DFT results

β-lead(IV) oxide (space group P4$_2$/mnm, tetragonal), biaxially strained by +1% in the (001) plane; r2SCAN; strain energy per atom: 1.132 meV/atom; direction-averaged in-plane stress σ$_{ip}$ (positive for tension): 1.532 GPa
AlHfMgO$_6$Sc (space group R3, rhombohedral); EV93; average high-frequency dielectric constant: 3.900; n$_{avg}$ (long-wavelength limit, mean over directions): 1.975; optical anisotropy Δn (n$_e$ − n$_o$): -0.017